Computed values

A (1 0 0) slab of CuMgO2 [Pmn2_1, orthorhombic] (9.9 Å film) was studied in DFT (PBEsol), where its density of states within about 0.2 eV of the Fermi level equals 0.575 states/eV per atom, its spin polarisation near the Fermi level equals -56.19 % and its largest spin moment on one atom equals 0.577 μB.